First-principles data

DFT (PBEsol) gives PdPtRhNb in I-4m2, No. 119 an E_form of -0.56 eV/atom.

MACE-MPA-0 (machine-learned potential) predicts that CoRuNb in P6_3/mmc, No. 194 has an E_form of -0.24 eV/atom.

r2SCAN meta-GGA gives Ir3RhIn4 in I4/mmm an E_form of -0.22 eV/atom.

DFT (PBEsol) gives Y8TeSeS6 in Immm, No. 71 an E_form of -1.99 eV/atom.

DFT (PBEsol) predicts that Ir2Sc3Mg in P4/mmm, No. 123 has an E_form of -0.70 eV/atom.

DFT (PBEsol) gives Na3Sr2CaSb2Bi in Amm2, No. 38 an E_form of -0.80 eV/atom.

DFT-LDA gives SnMgLi2Se2S2 in Pc, No. 7 (remark: doubtful: it includes the strain energy of another functional's geometry) an E_form of -1.03 eV/atom.

r2SCAN+D3(BJ) predicts that BiHg6Ag2SbO12 in R-3, No. 148 (remark: doubtful: it includes the strain energy of another functional's geometry) has an E_form of -0.66 eV/atom.